| compound | symmetry | system | theory | remark | result |
|---|---|---|---|---|---|
| Al2Pt | Fm-3m | F trapped at a vacancy of Pt | r²SCAN | not checked against measurements; a lower, broken-up form of the interstitial isn't counted | log10 of the vacancies per host atom needed to trap half of the F (100 °C) -32.8; log10 of the vacancies per host atom needed to trap half of the F (400 °C) -18.4; log10 of the vacancies per host atom needed to trap half of the F (800 °C) -11.7 |
| low-density a-InGaZnO4 model with ρ = 5.24 g·cm⁻³ | - | Zn atom (bonded to 4 O; 3.20 Å from the defect) at an O vacancy holding one H (charge +1; as H on metal; the missing O was bonded to 1 In, 1 Ga and 1 Zn; nearest metals Zn at 1.8 Å, In at 2.0 Å, Ga at 2.8 Å, Zn at 3.0 Å and Zn at 3.3 Å) | r²SCAN | such values missed their lab check; a learned potential made the glass; the structure isn't a minimum in HSE06 | quadrupole coupling C_Q of ⁶⁷Zn 21.1 MHz; field-gradient asymmetry η 0.38 |
| hydrogen-free silicon oxycarbide glass with 9 atomic percent carbon (simulated as Si42C10O64) | - | reaction Si-O + H2 → Si-H + H-O of one molecule with one Si-O bond, at one 1.68 Å bond picked for a low product, with the attacked Si bonded to 3 O and 1 C, and the leaving O to 2 Si at an angle of 125° to the bond, with the molecule beside it, before it reacts | r2SCAN+rVV10 | the glass is a bond-switching model | Bader charge of the attacked Si 3.14 e; Bader charge of the leaving O -1.62 e; Bader charge of the molecule's attacking H 0.00 e; Bader charge of the transferred H 0.00 e |
| ZrO2 | P42/nmc | tetragonal structure, in shear on (010) along [100], other stresses relaxed | r²SCAN | - | distance between the Zr-O neighbours that the load stretches most (at 0% shear strain) 2.399 Å; distance between the Zr-O neighbours that the load stretches most (at 1.4% shear strain) 2.399 Å; distance between the Zr-O neighbours that the load stretches most (at 3.5% shear strain) 2.405 Å; distance between the Zr-O neighbours that the load stretches most (at 7% shear strain) 2.426 Å |
| gas-phase dissociative electron attachment e⁻ + HfH(NMe2)2 → HfH(NMe2)⁻ + NMe2 | - | - | ωB97M-V//ωB97X-D3(BJ) | not checked against measurements | thermochemical threshold energy at 0 K 3.79 eV |
| adsorbed SiCH3 on the Si termination of C49-TiSi2(021) (indexed with a < c < b) | - | - | rev-vdW-DF2 | this method missed its lab check | formation energy (against CH4(g), SiH4(g) and H2(g)) -0.51 eV |
| Cl-covered Si(110) | - | neutral As atom on Si's site, 1.25 nm² cell | HSE06-D3(BJ)//r2SCAN+rVV10 | r2SCAN+rVV10 missed its lab check; includes the strain of a crowded layer; its electronic state is in doubt | segregation energy from the sixth atomic layer to the top atomic layer (negative if favourable) 0.47 eV; segregation energy from the sixth atomic layer to the second atomic layer (negative if favourable) 0.09 eV; segregation energy from the sixth atomic layer to the third atomic layer (negative if favourable) 0.06 eV; segregation energy from the sixth atomic layer to the fourth atomic layer (negative if favourable) 0.00 eV; segregation energy from the sixth atomic layer to the top atomic layer, with that site's Cl gone to the gas as ½ Cl2 (negative if favourable) 0.21 eV |
| clean W(110) surface | - | MoO2Cl2 adsorbed on a full inhibitor layer of aniline (bound by aniline → C6H6N* + ½ H2; 2.0 per nm²), less one molecule per cell,, 1.48 nm² slab cell, gas phase at 10 Pa | transition-state theory on r2SCAN+rVV10 | not checked against measurements; with estimated vibrations | log10 of the equilibrium fractional coverage by the intact molecule, ignoring reactions (400 °C) 0.0 |